We ran revPBE on VSnH [P-6m2] and found that its DOS within ~0.2 eV of EF is 0.778 states/eV per atom and its average Fermi velocity is 2.628 10⁵ m/s.
We ran PW91 on the (001) surface of TiN (titanium mononitride) (12.6 Å film) and found that its DOS within ~0.2 eV of EF is 0.358 states/eV per atom.
When the (010) surface of Ta2WMo [Immm] (9.2 Å film) is calculated with WC, the DOS within ~0.2 eV of EF is 0.769 states/eV per atom.
When a 2D form of TaMoSe4 [Cm] (1 layer) is calculated with LDA, the DOS within ~0.2 eV of EF is 0.614 states/eV per atom.
We ran PBEsol on the (100) surface of CoPdGe2 [P21] (4.8 Å film) and found that its DOS within ~0.2 eV of EF is 0.807 states/eV per atom.
When a 2D form of 2H-tantalum(IV) sulfide [P63/mmc] (1 layer) is calculated with LDA (VWN), the DOS within ~0.2 eV of EF is 0.754 states/eV per atom.
In experiments on Mn2As (P4/nmm), the ordered moment is 3.7 μB (for Mn, site I, neutron diffraction). When Cu2Sb-type dimanganese arsenide is calculated with r²SCAN, the DOS within ~0.2 eV of EF is 0.682 states/eV per atom, the spin polarization P close to the Fermi level is -21.16 % and the largest local spin magnetic moment μ_spin is 3.604 Bohr magnetons.
When the (100) surface of BaCu2As2 [I4/mmm] (8.4 Å film) is calculated with r²SCAN+D3(BJ) (remark: doubtful), the DOS within ~0.2 eV of EF is 0.432 states/eV per atom.